Simulation summary

transition-state theory on optB88-vdW//r2SCAN+rVV10 (no better than guessing on published processes) run on clean W(110) vs. a-Si3N4 bearing 4.3 NH2/nm² and 4.3 NH/nm², initial uptake of Hf(NO3)4 after the inhibitor acetic acid (100 Pa; a layer with a one-molecule gap in each cell wherever it stays), gas-phase precursor at a pressure of 10 Pa (remark: r2SCAN+rVV10 missed its lab check on sticking probabilities; first steps on ideal surfaces, not a film's selectivity; one patch of a glass that a learned potential made; the limits are for a further step that takes 1 s or no time; the slab has a lower form; this approach missed its lab check on selectivity; uptake on W(110) is rough) finished: lower estimate of log10 of the relative uptake rate, W(110) vs. Si3N4, at T = 150 °C = 0.0, orders of magnitude by which uptake on W(110) is faster than on Si3N4 at 150 °C, upper limit = 5.1